When Zn substituting for Al (site 2 of 7) in Hf5Al11 (P4mm) (1 in 22) is calculated with DFT (PBEsol), the energy of substitution is 0.1 eV.
We ran r2SCAN meta-GGA on a neutral native selenium interstitial in Pb3SSe2 (C2/c, #15) (periodic cell with 36 atoms) and found that its calculated largest spacing between adjacent energy levels near the Fermi level is 0.513 eV and its calculated occupied-unoccupied gap is 0.513 eV.
When S substituting for As in Cs2In2As2O (C2/m) (1 in 8) is calculated with r2SCAN meta-GGA (remark: doubtful: the k-mesh, or the interpolation on it, may be too coarse), the energy of substitution is -0.4 eV.
We ran r2SCAN meta-GGA on the Na2LiPSe4 (100) surface (I-4, #82) (14.2 Å thick film) and found that its surface energy per unit area is 0.2 J/m2.